First-principles data

Formula, Symmetry, System, Functional, Result
Sn2HfSSe5, P3m1, -, rVV10, theoretical smallest direct gap 0.734 eV
ordered Ge0.25Si0.75, R3m, "+1.6% biaxial strain in the (0001) plane, other dimensions held", GFN1-xTB (tight binding), "energy relative to the unstrained cell 6.675 meV/atom; mean in-plane stress, positive in tension 2.822 GPa"